Relaxed structures from a DFT study of N on O's site in amorphous Ga-Zn oxide (Ga:Zn = 1:1)

They can include metastable forms and reference structures, such as a clean host or a free molecule. Learned potentials proposed many of the starting structures, and made any amorphous part.

A periodic cell (Ga36NO89Zn36, charge +1), relaxed in r2SCAN:
162
Lattice="12.6413 0 0 0 12.6413 0 0 0 12.6413" pbc="T T T"
O 7.358 11.398 0.034
O 11.348 1.472 0.109
Zn 2.724 6.375 0.058
N 6.234 10.335 0.235
Ga 10.502 3.012 0.398
Zn 8.728 7.684 0.4
O 3.967 2.656 0.558
O 11.453 4.611 0.63
Ga 4.424 11.16 0.755
O 8.897 5.682 0.924
O 6.384 4.436 1.071
Ga 11.662 9.353 1.13
Zn 12.213 0.216 1.232
O 2.439 7.734 1.284
O 10.959 11.162 1.261
Zn 7.062 0.475 1.404
Zn 2.647 1.288 1.419
O 1.371 12.396 1.466
O 9.213 2.959 1.714
Ga 5.314 3.07 1.738
Zn 6.372 7.608 1.741
Ga 8.031 4.407 2.023
Ga 10.989 5.888 1.978
O 11.045 7.745 1.989
O 8.061 8.563 2.068
O 5.547 11.985 2.071
Zn 6.981 10.266 2.157
O 0.471 9.528 2.413
O 6.694 2.078 2.528
O 1.476 2.586 2.562
O 3.471 10.528 2.562
Ga 1.652 10.984 2.556
O 8.333 11.908 2.606
O 0.113 5.772 2.694
Zn 3.488 8.427 2.761
Ga 10.159 11.722 2.884
O 11.264 0.583 3.088
O 3.574 0.968 3.187
Zn 10.144 2.17 3.161
Ga 0.688 4.126 3.181
Zn 0.749 7.586 3.168
O 5.229 7.664 3.168
Zn 9.623 8.628 3.183
O 9.888 5.19 3.309
O 4.471 3.591 3.361
O 7.197 4.973 3.583
Ga 4.566 12.119 3.62
O 10.49 10.234 3.847
Ga 2.877 2.586 3.883
O 11.792 3.237 4.024
O 6.455 10.017 4.069
O 2.463 7.517 4.226
Ga 7.018 1.785 4.28
O 1.005 11.489 4.277
O 2.083 4.33 4.42
Zn 12.285 10.101 4.438
Zn 12.567 1.381 4.507
O 8.859 1.702 4.52
Ga 5.681 4.42 4.523
Zn 8.438 6.104 4.508
Zn 7.598 11.449 4.497
Ga 6.02 8.357 4.723
O 6.158 0.188 4.774
Ga 10.747 4.55 4.819
O 9.513 7.69 4.817
Ga 2.955 5.876 4.921
O 0.009 8.319 5.057
O 1.898 1.581 5.287
O 3.803 11.696 5.338
O 6.425 3.017 5.49
O 4.694 5.619 5.467
Ga 2.05 12.333 5.517
O 11.698 5.881 5.616
O 7.11 7.084 5.601
O 9.032 11.726 5.672
Ga 11.032 7.68 5.8
Ga 9.671 0.809 5.918
O 11.475 0.925 6.065
O 9.343 4.404 6.068
Zn 1.626 8.183 6.221
O 4.981 8.471 6.224
Zn 5.258 0.075 6.449
O 2.156 6.203 6.602
Zn 4.106 10.068 6.574
O 10.919 9.456 6.771
Zn 7.838 3.166 6.854
Ga 9.367 10.46 6.939
Zn 5.447 6.717 7.027
Zn 0.321 5.804 7.06
Ga 8.215 7.526 7.068
O 2.312 9.729 7.116
Zn 2.534 2.003 7.234
O 1.35 12.401 7.213
O 8.783 1.53 7.345
O 3.584 3.609 7.432
O 9.966 6.991 7.369
O 7.958 9.322 7.366
Ga 10.205 5.174 7.569
Zn 12.378 1.016 7.745
O 4.295 1.019 7.803
O 5.309 11.115 7.839
O 11.863 4.445 7.932
Ga 3.031 5.216 7.963
O 0.274 7.584 8.035
O 7.125 6.547 8.223
Ga 11.806 9.01 8.337
Ga 1.656 10.954 8.314
O 1.067 2.182 8.445
O 6.662 3.54 8.358
O 9.523 11.532 8.416
Zn 4.913 2.833 8.644
O 4.287 6.362 8.588
Zn 6.44 9.674 8.604
Ga 9.298 0.652 8.88
O 9.258 4.515 8.991
Ga 4.421 12.258 9.042
Ga 0.499 3.73 9.119
Ga 7.432 4.989 9.114
O 0.136 10.382 9.085
O 1.669 5.146 9.218
O 10.987 1.391 9.28
O 2.817 11.583 9.646
Zn 10.461 3.233 9.824
Zn 1.016 6.984 9.763
O 10.673 8.87 9.757
Zn 9.417 10.323 9.942
O 5.359 8.589 10.047
Ga 4.127 7.219 10.201
O 8.2 0.976 10.269
O 7.5 10.146 10.268
O 5.369 0.046 10.495
O 4.254 2.693 10.487
O 12.203 3.621 10.69
O 2.452 7.718 10.806
Zn 7.156 12.108 10.812
Zn 12.185 10.657 10.943
Zn 11.57 0.646 11.014
O 7.266 4.716 10.958
O 12.3 6.584 11.145
O 10.421 11.595 11.097
O 9.41 6.838 11.218
Zn 7.642 2.543 11.277
Ga 10.961 7.872 11.272
Ga 6.429 9.08 11.45
O 0.599 12.266 11.36
O 4.271 5.847 11.542
Ga 2.346 11.838 11.496
O 9.452 3.425 11.564
Zn 3.329 3.908 11.604
Ga 4.813 1.436 11.739
Ga 8.926 5.211 11.727
Ga 0.04 4.938 11.893
O 12.594 9.158 12.149
Zn 6.018 5.583 12.214
O 1.784 4.754 12.352
Zn 1.872 8.841 12.391
O 3.056 10.349 12.361
O 3.63 0.156 12.536
O 6.5 1.627 12.505
O 6.682 7.488 12.487
O 10.039 9.045 12.536
Zn 9.427 10.947 12.623

A periodic cell (Ga36NO89Zn36, charge +1), relaxed in HSE06:
162
Lattice="12.6413 0 0 0 12.6413 0 0 0 12.6413" pbc="T T T"
Zn 2.732 6.376 0.03
O 7.339 11.379 0.041
O 11.356 1.488 0.116
N 6.236 10.35 0.234
Ga 10.506 3.023 0.399
Zn 8.739 7.681 0.394
O 3.979 2.655 0.561
O 11.453 4.622 0.625
Ga 4.425 11.161 0.754
O 8.886 5.678 0.918
O 6.383 4.439 1.071
Ga 11.679 9.347 1.123
Zn 12.204 0.226 1.252
O 2.475 7.737 1.258
O 10.962 11.151 1.27
Zn 7.046 0.474 1.408
Zn 2.646 1.284 1.419
O 1.362 12.396 1.47
O 9.223 2.971 1.716
Ga 5.314 3.08 1.742
Zn 6.407 7.595 1.757
Ga 8.03 4.409 2.019
Ga 11.003 5.888 1.984
O 11.053 7.741 1.974
O 8.077 8.573 2.053
O 5.54 11.983 2.075
Zn 6.985 10.268 2.162
O 0.478 9.524 2.415
O 6.691 2.084 2.528
O 1.489 2.606 2.551
O 3.47 10.537 2.554
Ga 1.655 10.984 2.554
O 8.339 11.911 2.602
O 0.113 5.765 2.709
Zn 3.495 8.409 2.753
Ga 10.159 11.717 2.883
O 11.251 0.583 3.093
O 3.572 0.974 3.188
Zn 10.128 2.168 3.172
Ga 0.695 4.125 3.19
Zn 0.739 7.583 3.199
O 5.247 7.68 3.169
Zn 9.634 8.625 3.178
O 9.903 5.184 3.303
O 4.474 3.59 3.363
O 7.196 4.984 3.573
Ga 4.553 12.123 3.613
O 10.49 10.238 3.849
Ga 2.875 2.588 3.874
O 11.798 3.242 4.031
O 6.486 10.009 4.073
O 2.464 7.505 4.215
Ga 7.01 1.787 4.277
O 1.013 11.482 4.275
O 2.092 4.327 4.418
Zn 12.289 10.097 4.423
Zn 12.549 1.39 4.53
O 8.847 1.684 4.526
Ga 5.685 4.426 4.514
Zn 8.446 6.079 4.537
Zn 7.597 11.469 4.487
Ga 6.034 8.361 4.724
O 6.149 0.196 4.771
Ga 10.763 4.563 4.813
O 9.53 7.667 4.794
Ga 2.953 5.876 4.921
O 0.002 8.322 5.071
O 1.896 1.577 5.28
O 3.798 11.695 5.33
O 6.437 3.03 5.476
O 4.692 5.618 5.458
Ga 2.048 12.332 5.512
O 11.693 5.884 5.639
O 7.123 7.094 5.609
O 9.021 11.718 5.685
Ga 11.021 7.681 5.803
Ga 9.658 0.797 5.925
O 9.345 4.411 6.047
O 11.457 0.923 6.074
Zn 1.613 8.178 6.243
O 4.995 8.478 6.219
Zn 5.249 0.058 6.447
O 2.148 6.201 6.593
Zn 4.103 10.061 6.578
O 10.9 9.443 6.781
Zn 7.832 3.154 6.859
Ga 9.358 10.455 6.947
Zn 5.44 6.721 7.02
Zn 0.311 5.811 7.089
Ga 8.2 7.525 7.092
O 2.313 9.728 7.124
Zn 2.531 2.012 7.228
O 1.343 12.392 7.204
O 8.781 1.521 7.351
O 3.575 3.617 7.447
O 9.947 6.983 7.362
O 7.958 9.318 7.391
Ga 10.195 5.17 7.553
O 4.288 1.018 7.797
Zn 12.371 1.004 7.752
O 5.3 11.118 7.843
O 11.842 4.438 7.936
Ga 3.023 5.226 7.955
O 0.272 7.595 8.042
O 7.112 6.538 8.229
Ga 11.802 9.016 8.337
Ga 1.655 10.955 8.312
O 1.056 2.19 8.428
O 6.653 3.545 8.355
O 9.523 11.529 8.416
Zn 4.905 2.833 8.649
O 4.269 6.375 8.579
Zn 6.438 9.687 8.624
Ga 9.299 0.645 8.884
O 9.247 4.503 8.967
Ga 4.413 12.267 9.037
Ga 0.49 3.729 9.11
Ga 7.431 4.982 9.113
O 0.133 10.384 9.074
O 1.64 5.157 9.179
O 10.979 1.388 9.288
O 2.814 11.588 9.637
Zn 10.463 3.243 9.817
Zn 1.018 6.988 9.772
O 10.677 8.868 9.757
Zn 9.416 10.32 9.942
O 5.36 8.586 10.062
Ga 4.134 7.216 10.198
O 8.198 0.964 10.264
O 7.498 10.145 10.286
O 5.359 0.047 10.489
O 4.25 2.685 10.493
O 12.204 3.634 10.682
O 2.464 7.709 10.808
Zn 7.141 12.112 10.826
Zn 12.19 10.658 10.94
Zn 11.571 0.643 11.027
O 7.276 4.716 10.953
O 10.419 11.589 11.101
O 12.303 6.592 11.153
O 9.421 6.823 11.218
Zn 7.658 2.527 11.281
Ga 10.958 7.866 11.265
O 0.608 12.268 11.341
O 4.286 5.841 11.528
Ga 6.423 9.082 11.463
Ga 2.351 11.846 11.488
O 9.458 3.428 11.565
Zn 3.341 3.902 11.624
Ga 4.814 1.434 11.738
Ga 8.924 5.208 11.731
Ga 0.039 4.942 11.89
Zn 6.032 5.59 12.206
O 12.611 9.17 12.151
O 1.781 4.759 12.335
Zn 1.89 8.85 12.389
O 3.062 10.366 12.351
O 3.629 0.161 12.532
O 6.502 1.611 12.495
O 6.689 7.493 12.49
O 10.056 9.035 12.527
Zn 9.44 10.934 12.63

A periodic cell (Ga36NO89Zn36, net moment 1 μB), relaxed in r2SCAN:
162
Lattice="12.6413 0 0 0 12.6413 0 0 0 12.6413" pbc="T T T"
Zn 2.761 6.332 0.037
O 11.331 1.483 0.109
O 7.85 11.749 0.181
Ga 10.487 3.027 0.393
Zn 8.738 7.763 0.421
N 5.616 9.767 0.422
O 3.937 2.626 0.561
O 11.464 4.608 0.633
Ga 4.235 11.03 0.816
O 8.933 5.725 0.95
O 6.425 4.426 1.079
Ga 11.67 9.357 1.137
Zn 12.239 0.3 1.273
Zn 7.163 0.583 1.31
O 2.418 7.683 1.25
O 11.07 11.195 1.329
Zn 2.704 1.217 1.447
O 1.366 12.396 1.485
Zn 6.187 8.159 1.593
Ga 5.372 3.015 1.659
O 9.224 2.975 1.729
Zn 7.195 10.62 1.76
O 5.594 11.93 1.924
Ga 8.056 4.444 2.043
Ga 10.962 5.887 1.971
O 11.018 7.749 1.989
O 8.04 8.843 2.011
O 0.481 9.485 2.418
O 6.733 2.042 2.516
O 1.479 2.533 2.575
O 3.433 10.499 2.579
Ga 1.618 10.972 2.563
O 0.085 5.741 2.715
Zn 3.451 8.362 2.731
O 8.395 11.96 2.797
Ga 10.212 11.737 2.941
O 11.298 0.616 3.118
O 5.217 7.666 3.104
Zn 9.583 8.706 3.15
O 3.624 0.817 3.212
Zn 10.147 2.178 3.177
Ga 0.7 4.093 3.19
Zn 0.703 7.556 3.195
O 4.502 3.499 3.314
O 9.861 5.199 3.314
O 7.219 4.914 3.63
Ga 4.712 11.917 3.614
Ga 2.923 2.495 3.848
O 10.534 10.235 3.881
O 11.792 3.245 4.055
O 6.12 10.188 4.125
O 2.437 7.472 4.213
Ga 7.045 1.738 4.269
O 1.011 11.464 4.295
O 2.122 4.288 4.386
Zn 8.367 6.194 4.441
Zn 12.578 1.388 4.544
Ga 5.674 4.346 4.495
Zn 12.308 10.085 4.495
Zn 7.571 11.33 4.506
O 8.882 1.729 4.554
Ga 5.878 8.432 4.66
O 6.187 0.17 4.772
Ga 10.707 4.549 4.821
O 9.511 7.715 4.759
Ga 2.959 5.838 4.904
O 0.012 8.298 5.09
O 1.914 1.564 5.271
O 4.698 5.558 5.437
O 3.836 11.662 5.363
O 6.414 2.958 5.489
O 7.072 7.228 5.529
Ga 2.105 12.321 5.483
O 11.655 5.885 5.621
O 8.989 11.684 5.711
Ga 11.003 7.69 5.79
Ga 9.645 0.768 5.929
O 11.458 0.865 6.074
O 9.34 4.368 6.095
O 4.787 8.38 6.136
Zn 1.685 8.166 6.202
Zn 5.265 0.079 6.427
O 2.156 6.164 6.588
Zn 4.141 10.062 6.597
Zn 7.831 3.143 6.842
O 10.906 9.464 6.787
Zn 0.308 5.818 7.037
Zn 5.41 6.707 6.965
Ga 8.167 7.54 7.03
Ga 9.35 10.458 7.004
O 2.323 9.719 7.114
O 1.413 12.428 7.2
Zn 2.532 1.924 7.264
O 9.918 7.002 7.329
O 8.756 1.496 7.352
O 3.572 3.55 7.427
O 7.942 9.316 7.428
Ga 10.191 5.189 7.559
Zn 12.355 1.012 7.743
O 4.338 0.987 7.825
O 11.854 4.472 7.935
Ga 3.023 5.162 7.945
O 5.348 11.082 7.857
O 0.269 7.574 8.038
O 7.09 6.495 8.125
Ga 11.819 9.015 8.341
Ga 1.696 10.966 8.293
O 1.039 2.176 8.437
O 6.678 3.503 8.387
O 9.43 11.516 8.488
Zn 4.92 2.809 8.64
O 4.296 6.295 8.563
Zn 6.481 9.703 8.693
Ga 9.259 0.655 8.911
O 9.253 4.559 9
Ga 0.475 3.726 9.11
Ga 7.419 4.992 9.101
O 0.174 10.387 9.06
Ga 4.497 12.233 9.068
O 1.673 5.116 9.212
O 10.953 1.424 9.259
O 2.865 11.575 9.633
Zn 1.022 6.955 9.745
Zn 10.427 3.255 9.831
O 10.682 8.878 9.757
O 5.371 8.54 10.003
Zn 9.41 10.312 10.037
Ga 4.146 7.163 10.169
O 8.184 1.026 10.302
O 7.474 10.156 10.42
O 5.428 0.004 10.542
O 4.2 2.632 10.463
O 12.187 3.62 10.687
O 2.477 7.678 10.772
Zn 12.264 10.687 10.922
Zn 11.595 0.711 10.986
O 7.267 4.771 10.952
O 10.542 11.624 11.017
Zn 7.219 12.139 11.029
Zn 7.597 2.621 11.232
O 12.331 6.589 11.154
O 9.47 6.876 11.25
Ga 11.011 7.921 11.301
O 0.613 12.355 11.279
O 4.31 5.818 11.539
Ga 6.358 9.046 11.468
Ga 2.327 11.873 11.454
O 9.435 3.473 11.575
Zn 3.326 3.864 11.605
Ga 4.786 1.4 11.73
Ga 8.924 5.269 11.739
Ga 0.042 4.936 11.892
O 12.571 9.147 12.121
O 1.789 4.727 12.337
Zn 6.052 5.638 12.287
Zn 1.832 8.758 12.349
O 6.806 7.469 12.445
O 2.796 10.38 12.403
O 3.626 0.108 12.526
O 6.428 1.785 12.503
O 10.066 9.118 12.546
Zn 9.636 11.138 12.627

A periodic cell (Ga36NO89Zn36, net moment 1 μB), relaxed in HSE06:
162
Lattice="12.6413 0 0 0 12.6413 0 0 0 12.6413" pbc="T T T"
Zn 2.771 6.339 0.002
Zn 9.605 11.116 0.01
O 11.344 1.501 0.125
O 7.809 11.682 0.224
Ga 10.492 3.037 0.402
Zn 8.746 7.758 0.402
N 5.55 9.739 0.386
O 3.953 2.634 0.554
O 11.471 4.615 0.632
Ga 4.214 11.037 0.823
O 8.939 5.714 0.946
O 6.432 4.413 1.07
Ga 11.668 9.356 1.125
O 2.462 7.69 1.225
Zn 12.217 0.3 1.301
Zn 7.141 0.551 1.315
O 11.054 11.187 1.342
Zn 2.674 1.246 1.42
O 1.35 12.407 1.498
Zn 6.208 8.165 1.579
Ga 5.367 3.022 1.669
O 9.23 2.981 1.735
Zn 7.189 10.609 1.92
O 5.569 11.914 1.942
Ga 8.056 4.446 2.038
Ga 10.958 5.892 1.967
O 11.015 7.748 1.972
O 8.058 8.827 1.979
O 0.47 9.486 2.414
O 6.71 2.025 2.517
O 1.488 2.581 2.542
O 3.417 10.519 2.574
Ga 1.606 10.972 2.557
O 0.074 5.75 2.721
Zn 3.469 8.348 2.731
O 8.407 12.014 2.826
Ga 10.209 11.737 2.952
O 11.288 0.617 3.139
O 5.239 7.661 3.096
Zn 9.581 8.689 3.148
O 3.609 0.885 3.183
Zn 10.125 2.17 3.193
Ga 0.693 4.109 3.183
Zn 0.692 7.563 3.212
O 4.497 3.523 3.31
O 9.876 5.188 3.31
O 7.22 4.907 3.621
Ga 4.665 12.031 3.583
Ga 2.902 2.536 3.833
O 10.512 10.235 3.89
O 6.315 10.098 4.047
O 11.8 3.252 4.057
O 2.434 7.471 4.202
Ga 7.04 1.736 4.264
O 1.011 11.45 4.294
O 2.114 4.301 4.379
Ga 5.675 4.353 4.488
Zn 8.395 6.131 4.496
Zn 12.293 10.082 4.481
Zn 7.597 11.362 4.549
Zn 12.559 1.408 4.575
O 8.87 1.734 4.583
Ga 5.957 8.4 4.641
O 9.521 7.686 4.743
O 6.167 0.165 4.761
Ga 10.73 4.562 4.816
Ga 2.957 5.847 4.897
O -0.001 8.302 5.097
O 1.907 1.561 5.251
O 3.833 11.674 5.321
O 4.691 5.559 5.428
O 6.413 2.96 5.473
Ga 2.093 12.32 5.474
O 11.654 5.889 5.641
O 7.098 7.178 5.561
Ga 10.99 7.69 5.792
O 9.005 11.7 5.754
Ga 9.643 0.784 5.957
O 11.45 0.888 6.1
O 9.338 4.389 6.07
O 4.865 8.411 6.113
Zn 1.658 8.165 6.218
Zn 5.253 0.058 6.428
O 2.147 6.166 6.573
Zn 4.139 10.055 6.568
Zn 7.82 3.136 6.841
O 10.896 9.453 6.799
Zn 5.417 6.716 6.956
Ga 9.353 10.455 7.026
Zn 0.302 5.822 7.061
Ga 8.163 7.534 7.067
O 2.332 9.724 7.102
O 1.418 12.424 7.191
Zn 2.526 1.928 7.257
O 9.912 6.995 7.331
O 8.755 1.502 7.379
O 3.561 3.554 7.43
O 7.948 9.313 7.437
Ga 10.187 5.184 7.547
O 4.333 0.985 7.82
Zn 12.347 1.007 7.773
O 5.335 11.088 7.844
O 11.841 4.463 7.935
Ga 3.02 5.171 7.923
O 0.278 7.586 8.04
O 7.087 6.504 8.163
Ga 11.821 9.017 8.342
Ga 1.701 10.965 8.285
O 1.034 2.183 8.429
O 6.662 3.525 8.37
O 4.275 6.315 8.538
O 9.436 11.511 8.506
Zn 4.912 2.81 8.636
Zn 6.477 9.714 8.691
Ga 9.254 0.645 8.931
O 9.247 4.54 8.976
O 0.178 10.387 9.045
Ga 0.474 3.729 9.103
Ga 7.423 4.986 9.104
Ga 4.492 12.237 9.062
O 1.657 5.126 9.171
O 10.944 1.414 9.281
O 2.864 11.577 9.623
Zn 10.435 3.261 9.83
Zn 1.031 6.954 9.751
O 10.695 8.877 9.759
O 5.366 8.537 9.99
Zn 9.409 10.301 10.052
Ga 4.152 7.159 10.154
O 8.178 1.003 10.317
O 7.466 10.148 10.426
O 4.205 2.624 10.464
O 5.417 12.633 10.54
O 12.194 3.635 10.678
O 2.492 7.669 10.774
Zn 12.255 10.686 10.912
Zn 11.582 0.696 11.014
O 7.285 4.758 10.951
O 10.527 11.612 11.047
Zn 7.202 12.129 11.072
O 12.346 6.593 11.161
O 9.499 6.852 11.247
Zn 7.615 2.602 11.254
Ga 11.021 7.914 11.296
O 0.615 12.35 11.252
Ga 2.326 11.883 11.44
O 4.329 5.812 11.515
Ga 6.352 9.03 11.454
O 9.447 3.47 11.58
Zn 3.348 3.863 11.614
Ga 4.788 1.395 11.725
Ga 8.931 5.261 11.743
Ga 0.046 4.938 11.89
O 12.579 9.151 12.12
O 1.794 4.734 12.316
Zn 6.067 5.635 12.276
Zn 1.843 8.771 12.349
O 6.819 7.466 12.421
O 2.784 10.402 12.399
O 3.612 0.12 12.52
O 6.431 1.751 12.497
O 10.081 9.106 12.529

A periodic cell (Ga36O90Zn36), relaxed in r2SCAN:
162
Lattice="12.6413 0 0 0 12.6413 0 0 0 12.6413" pbc="T T T"
Zn 2.733 6.334 0.037
O 11.334 1.485 0.113
O 7.882 11.81 0.182
Ga 10.477 3.023 0.395
Zn 8.746 7.779 0.42
O 5.611 9.746 0.404
O 3.921 2.629 0.57
O 11.448 4.609 0.637
Ga 4.265 11.008 0.83
O 8.92 5.733 0.956
O 6.417 4.436 1.095
Ga 11.663 9.364 1.134
Zn 12.25 0.31 1.284
Zn 7.176 0.602 1.324
O 2.387 7.676 1.261
O 11.078 11.205 1.336
Zn 2.708 1.202 1.454
O 1.371 12.376 1.478
Zn 6.205 8.091 1.61
Ga 5.366 3.015 1.658
O 9.211 2.972 1.731
Zn 7.204 10.639 1.698
O 5.584 11.903 1.928
Ga 10.941 5.891 1.971
O 10.986 7.753 1.97
O 8.01 8.86 1.996
Ga 8.053 4.451 2.058
O 0.468 9.48 2.423
O 6.723 2.045 2.527
O 1.462 2.527 2.576
O 3.429 10.47 2.571
Ga 1.619 10.961 2.568
O 0.062 5.742 2.723
Zn 3.429 8.358 2.733
O 8.398 11.979 2.806
Ga 10.211 11.746 2.944
O 11.3 0.623 3.123
O 5.202 7.686 3.109
Zn 9.557 8.716 3.14
O 3.609 0.806 3.223
Zn 10.138 2.178 3.182
Ga 0.685 4.092 3.188
Zn 0.695 7.552 3.192
O 4.49 3.492 3.317
O 9.84 5.193 3.312
O 7.202 4.923 3.64
Ga 4.718 11.913 3.623
Ga 2.91 2.491 3.846
O 10.519 10.236 3.878
O 11.778 3.249 4.062
O 2.421 7.469 4.219
O 6.087 10.2 4.175
Ga 7.04 1.74 4.279
O 1.012 11.451 4.297
O 2.109 4.288 4.382
Ga 5.659 4.34 4.501
Zn 8.348 6.191 4.468
Zn 12.296 10.082 4.485
Zn 7.567 11.326 4.49
Zn 12.568 1.397 4.554
O 8.877 1.736 4.565
O 9.495 7.714 4.74
Ga 5.853 8.439 4.679
O 6.183 0.172 4.777
Ga 10.689 4.553 4.821
Ga 2.942 5.834 4.91
O 12.634 8.299 5.096
O 1.897 1.567 5.271
O 4.682 5.554 5.441
O 3.83 11.664 5.37
O 6.404 2.958 5.497
O 7.053 7.239 5.548
Ga 2.1 12.325 5.479
O 11.625 5.891 5.63
O 8.967 11.681 5.725
Ga 10.976 7.7 5.789
Ga 9.632 0.763 5.936
O 11.447 0.855 6.078
O 9.316 4.378 6.093
O 4.743 8.366 6.139
Zn 1.678 8.172 6.195
Zn 5.26 0.077 6.43
O 2.138 6.162 6.592
Zn 4.133 10.063 6.605
O 10.875 9.468 6.793
Zn 7.82 3.14 6.852
Zn 0.287 5.83 7.038
Zn 5.385 6.703 6.973
Ga 9.318 10.46 7.025
Ga 8.137 7.543 7.059
O 2.312 9.72 7.118
O 1.416 12.438 7.201
Zn 2.518 1.914 7.274
O 9.889 7.007 7.328
O 8.755 1.5 7.362
O 3.551 3.546 7.435
O 7.916 9.316 7.463
Ga 10.174 5.195 7.556
Zn 12.342 1.014 7.745
O 4.334 0.988 7.829
O 11.837 4.476 7.934
O 5.339 11.079 7.868
Ga 3 5.159 7.95
O 0.248 7.58 8.045
O 7.061 6.496 8.145
Ga 11.802 9.025 8.34
Ga 1.689 10.973 8.293
O 1.022 2.178 8.443
O 6.663 3.503 8.394
O 9.372 11.509 8.517
Zn 4.903 2.81 8.646
O 4.274 6.29 8.572
Zn 6.464 9.714 8.733
Ga 9.248 0.655 8.925
O 9.238 4.562 8.999
O 0.157 10.402 9.049
Ga 0.455 3.73 9.111
Ga 7.403 4.989 9.11
Ga 4.49 12.236 9.073
O 1.652 5.119 9.218
O 10.945 1.423 9.265
O 2.858 11.576 9.636
Zn 0.999 6.958 9.748
Zn 10.408 3.255 9.832
O 10.669 8.887 9.76
O 5.33 8.547 10.024
Zn 9.385 10.307 10.072
Ga 4.118 7.157 10.177
O 8.168 1.041 10.307
O 4.185 2.634 10.471
O 7.438 10.147 10.478
O 5.421 0.004 10.551
O 12.168 3.622 10.688
O 2.453 7.669 10.785
Zn 12.263 10.69 10.917
Zn 11.615 0.716 10.988
O 7.257 4.779 10.962
O 10.549 11.636 11.004
Zn 7.212 12.149 11.044
Zn 7.585 2.627 11.245
O 12.314 6.592 11.161
O 9.46 6.884 11.259
Ga 11.003 7.928 11.302
O 0.626 12.345 11.291
Ga 6.312 9.016 11.496
Ga 2.342 11.864 11.467
O 9.424 3.478 11.58
Zn 3.307 3.858 11.616
O 4.294 5.821 11.551
Ga 4.776 1.403 11.737
Ga 8.916 5.275 11.749
Ga 0.023 4.936 11.894
O 12.578 9.159 12.125
O 1.769 4.724 12.341
Zn 6.035 5.631 12.294
Zn 1.838 8.773 12.361
O 2.87 10.36 12.377
O 3.633 0.105 12.537
O 6.409 1.807 12.519
O 6.795 7.473 12.466
O 10.063 9.143 12.534
Zn 9.658 11.189 12.63
